Computed values

r2SCAN+rVV10 with HSE06 band edges run on Fd-3m Lu2Ti2O7(100) on P2/c ScNbO4(010) finished: valence offset (film less substrate) = -0.73 eV, conduction offset (film less substrate) = -1.59 eV
HSE06 + SOC run on InP/In0.6875Ga0.3125As0.8125P0.1875 heterostructure grown on InAs(001) finished: electron barrier from the first layer into the second = -0.376 eV, hole barrier from the first layer into the second = -0.309 eV, calculated first layer's gap = 1.008 eV, calculated second layer's gap = 0.323 eV
r2SCAN+rVV10 run on Ru(0001)/matlockite-type LaOCl(001) (remark: this method failed a lab check: a work of adhesion's change between two substrates) finished: work of separation = 0.70 J/m², work of adhesion (at most twice the metal's surface energy) = 0.70 J/m², contact angle = 142 degrees
r2SCAN+rVV10 with HSE06 band edges run on tetragonal HgCdTe2(100) [zincblende (110)]/orthorhombic Ag2O3(110) heterojunction finished: valence offset (film less substrate) = 1.31 eV, conduction offset (film less substrate) = 0.04 eV
r2SCAN+rVV10 run on fcc Cu(110)/cubic HfO2(110) (remark: this method failed a lab check: work of separation) finished: work of separation = 1.90 J/m²
r2SCAN+rVV10 with HSE06 band edges run on trigonal Ag2F(10-10) on a cubic SiC2N4(100) substrate (remark: this method failed a lab check: a barrier's change between two metals on one substrate) finished: electron barrier = 3.50 eV, hole barrier = 2.06 eV
r2SCAN+rVV10 with HSE06 band edges run on I41/amd YSi2(001) on Pm-3m CsCl(110) (remark: this method failed a lab check: a barrier's change between two metals on one substrate) finished: electron barrier = 3.80 eV, hole barrier = 2.79 eV
dielectric-dependent PBE0 run on 4H-SiC–a-Y0.6Ho0.4O1.5 interface (remark: a learned potential made the glass; 4f levels left out) finished: calculated insulator gap = 5.600 eV
r2SCAN with hybrid band edges run on 4H-SiC–a-Si0.8Al0.2O1.63N0.18 interface (remark: a learned potential made the glass; this method failed a lab check: barrier for electrons) finished: electron barrier = 2.227 eV
r2SCAN+rVV10 run on Pnma BaSi2O5(100) on I4/mmm La2O2Te(101) finished: work of separation = 0.76 J/m², shortest distance across = 2.44 Å, interface dipole = -0.43 eV
r2SCAN+rVV10 with HSE06 band edges run on zinc-blende BeTe(110)/hexagonal InN(11-20) heterojunction finished: valence offset (film less substrate) = 0.43 eV, conduction offset (film less substrate) = 2.13 eV
r2SCAN with HSE06 band edges run on ZrB2 on AlGaSb2(001) (remark: this method failed a lab check: a barrier's change between two contacts on one III–V crystal; this method failed a lab check: a barrier's change between two nitrides or other such compounds on Si or Ge) finished: electron barrier = 0.57 eV, hole barrier = 0.27 eV
r2SCAN+rVV10 run on R-3m Bi4Se3(0001) on R3m MoS2(0001) finished: shortest distance across = 3.44 Å, interface dipole = -0.35 eV
r2SCAN+rVV10 with HSE06 band edges run on cubic RuAl(100) on a hexagonal InN(11-20) substrate (remark: this method failed a lab check: a barrier's change between two metals on one substrate) finished: electron barrier = -0.89 eV, hole barrier = 1.57 eV
r2SCAN+rVV10 with HSE06 band edges run on cubic InAs(110)/tetragonal CuInSe2(110) heterojunction finished: valence offset (film less substrate) = 0.31 eV
r2SCAN+rVV10 run on I-4 ZnIn2Se4(100) on I4/mmm K2MgH4(001) finished: work of separation = 0.20 J/m², shortest distance across = 3.14 Å, interface dipole = 0.90 eV
r2SCAN+rVV10 with HSE06 band edges run on Fm-3m Na2Te(111) on P63mc CdSe(0001)A finished: valence offset (film less substrate) = -0.24 eV, conduction offset (film less substrate) = 1.02 eV
r2SCAN with HSE06 band edges run on NiSi on AlN(0001) (remark: this method failed its lab check) finished: electron barrier = 2.63 eV, hole barrier = 2.97 eV
r2SCAN+rVV10 run on cubic TiC(100)/orthorhombic GeSe(100) (remark: this method failed a lab check: work of separation) finished: work of separation = 0.73 J/m²
r2SCAN meta-GGA run on interface between ScPd2Ga and β-Ga2O3(001) finished: interface energy = -0.57 J/m²
r2SCAN with HSE06's opening run on amorphous SiO2/predominantly crystalline HfO2 with an oxide layer of 75% tungsten and 25% cerium (remark: a learned potential made the glass) finished: calculated slab gap = 2.736 eV
r2SCAN+rVV10 run on Ni(001) on YF3(010) (β-YF3 structure) finished: spacing = 2.02 Å
r2SCAN+rVV10 run on CsCl-type PrHg(110)/rhombohedral NiS(02-21) finished: work of separation = 2.52 J/m², shortest distance across = 2.60 Å, contact potential = -2.02 eV
r2SCAN with HSE06 band edges run on Cu2As on GaN(0001) (remark: this method failed its lab check) finished: electron barrier = 0.82 eV, hole barrier = 2.33 eV